DFT results

Task: estimate the r2SCAN meta-GGA result for Co2 Ti5 Zn1 Zr2 (#127).
Answer: average partial charge on zirconium by Bader partitioning 0.59 e, average partial charge on titanium by Bader partitioning 0.92 e, average partial charge on cobalt by Bader partitioning -2.15 e and average partial charge on zinc by Bader partitioning -1.49 e

Task: estimate the r2SCAN+rVV10 result for Ba1 Te6 Y4 (#63).
Answer: average partial charge on barium by Bader partitioning 1.40 e, average partial charge on yttrium by Bader partitioning 1.74 e and average partial charge on tellurium by Bader partitioning -1.40 e

Task: estimate the r2SCAN meta-GGA result for Ge2 Ir1 Zn1 (#63).
Answer: average partial charge on iridium by Bader partitioning -1.11 e, average partial charge on zinc by Bader partitioning 0.55 e and average partial charge on germanium by Bader partitioning 0.28 e

Q: What does r2SCAN meta-GGA give for La2RuAgN (P4/mmm)?
A: The average partial charge on lanthanum by Bader partitioning is 1.49 e, the average partial charge on ruthenium by Bader partitioning is -0.40 e, the average partial charge on silver by Bader partitioning is -1.09 e and the average partial charge on nitrogen by Bader partitioning is -1.48 e.

Q: What does r2SCAN+rVV10 give for beta-tungsten hexachloride?
A: The average partial charge on tungsten by Bader partitioning is 2.51 e and the average partial charge on chlorine by Bader partitioning is -0.42 e.

Task: estimate the r2SCAN meta-GGA result for Y2RhGeSi (C2/m).
Answer: average partial charge on yttrium by Bader partitioning 1.60 e, average partial charge on rhodium by Bader partitioning -1.26 e, average partial charge on germanium by Bader partitioning -1.60 e and average partial charge on silicon by Bader partitioning -0.34 e

Task: estimate the r2SCAN meta-GGA result for Sr3Ga2Ge2 (Immm).
Answer: average partial charge on strontium by Bader partitioning 1.33 e, average partial charge on gallium by Bader partitioning -0.53 e and average partial charge on germanium by Bader partitioning -1.47 e

Task: estimate the r2SCAN meta-GGA result for Ag1 La1 O8 Se2 (#2).
Answer: average partial charge on silver by Bader partitioning 0.79 e, average partial charge on lanthanum by Bader partitioning 2.33 e, average partial charge on selenium by Bader partitioning 2.97 e and average partial charge on oxygen by Bader partitioning -1.13 e

Q: What does r2SCAN meta-GGA give for barium amide (Ba(NH2)2) (#141)?
A: The average partial charge on barium by Bader partitioning is 1.56 e, the average partial charge on nitrogen by Bader partitioning is -1.35 e and the average partial charge on hydrogen by Bader partitioning is 0.28 e.

Task: estimate the r2SCAN+rVV10 result for Bi1 Cs2 Na1 (#63).
Answer: average partial charge on cesium by Bader partitioning 0.65 e, average partial charge on sodium by Bader partitioning 0.68 e and average partial charge on bismuth by Bader partitioning -1.97 e

Task: estimate the r2SCAN+rVV10 result for Ag2CuI3 (Cmc21).
Answer: average partial charge on silver by Bader partitioning 0.33 e, average partial charge on copper by Bader partitioning 0.38 e and average partial charge on iodine by Bader partitioning -0.35 e

Task: estimate the r2SCAN+rVV10 result for Ce2 Cs3 Te6 Tl1 (#12).
Answer: average partial charge on cesium by Bader partitioning 0.76 e, average partial charge on thallium by Bader partitioning 0.43 e, average partial charge on cerium by Bader partitioning 1.71 e and average partial charge on tellurium by Bader partitioning -1.02 e

Q: What does r2SCAN+rVV10 give for CsYHgI6 (C2)?
A: The average partial charge on cesium by Bader partitioning is 0.84 e, the average partial charge on yttrium by Bader partitioning is 1.98 e, the average partial charge on mercury by Bader partitioning is 0.50 e and the average partial charge on iodine by Bader partitioning is -0.55 e.

Q: What does r2SCAN meta-GGA give for Hf1 Nb1 O6 Sr2 (#12)?
A: The average partial charge on strontium by Bader partitioning is 1.62 e, the average partial charge on hafnium by Bader partitioning is 2.59 e, the average partial charge on niobium by Bader partitioning is 2.56 e and the average partial charge on oxygen by Bader partitioning is -1.40 e.

Task: estimate the r2SCAN meta-GGA result for O4 Pd1 Sr2 (#55).
Answer: average partial charge on strontium by Bader partitioning 1.57 e, average partial charge on palladium by Bader partitioning 1.40 e and average partial charge on oxygen by Bader partitioning -1.14 e

Task: estimate the r2SCAN meta-GGA result for Ag5 Ba2 La1 S6 (#12).
Answer: average partial charge on silver by Bader partitioning 0.33 e, average partial charge on barium by Bader partitioning 1.49 e, average partial charge on lanthanum by Bader partitioning 1.89 e and average partial charge on sulfur by Bader partitioning -1.09 e

Task: estimate the r2SCAN meta-GGA result for Co8Pd (I4/mmm).
Answer: average partial charge on cobalt by Bader partitioning 0.07 e and average partial charge on palladium by Bader partitioning -0.58 e

Q: What does r2SCAN meta-GGA give for Ca2Au2ZnIn3 (Cm)?
A: The average partial charge on calcium by Bader partitioning is 1.40 e, the average partial charge on gold by Bader partitioning is -1.35 e, the average partial charge on zinc by Bader partitioning is 0.01 e and the average partial charge on indium by Bader partitioning is -0.03 e.

Q: What does r2SCAN meta-GGA give for K1 Rb3 Sn2 Zn2 (#6)?
A: The average partial charge on rubidium by Bader partitioning is 0.70 e, the average partial charge on potassium by Bader partitioning is 0.74 e, the average partial charge on zinc by Bader partitioning is -0.27 e and the average partial charge on tin by Bader partitioning is -1.15 e.

Task: estimate the r2SCAN+rVV10 result for Cu1 Pt1 Rb1 Se3 (#11).
Answer: average partial charge on rubidium by Bader partitioning 0.79 e, average partial charge on copper by Bader partitioning 0.35 e, average partial charge on platinum by Bader partitioning 0.21 e and average partial charge on selenium by Bader partitioning -0.45 e

Q: What does r2SCAN+rVV10 give for C4H8N2O2 (#61)?
A: The average partial charge on carbon by Bader partitioning is 0.94 e, the average partial charge on hydrogen by Bader partitioning is 0.18 e, the average partial charge on oxygen by Bader partitioning is -1.26 e and the average partial charge on nitrogen by Bader partitioning is -1.33 e.

Task: estimate the r2SCAN+rVV10 result for Br6 Ir1 K2 Tl1 (#148).
Answer: average partial charge on potassium by Bader partitioning 0.87 e, average partial charge on thallium by Bader partitioning 0.68 e, average partial charge on iridium by Bader partitioning 0.70 e and average partial charge on bromine by Bader partitioning -0.52 e

Task: estimate the r2SCAN+rVV10 result for Bi2 Co1 Tm6 (#189).
Answer: average partial charge on thulium by Bader partitioning 1.10 e, average partial charge on cobalt by Bader partitioning -2.71 e and average partial charge on bismuth by Bader partitioning -1.95 e

Q: What does r2SCAN meta-GGA give for Sc5HfIn6 (Immm)?
A: The average partial charge on scandium by Bader partitioning is 1.25 e, the average partial charge on hafnium by Bader partitioning is 0.69 e and the average partial charge on indium by Bader partitioning is -1.16 e.